Simulation summary

HfSnO₄ in #88 by GGA-PBEsol (remark: doubtful: the cell and its end members may not have kept one structure) => mixing enthalpy with respect to P42/nmc HfO₂ and P42/nmc SnO₂ -22.35 meV/atom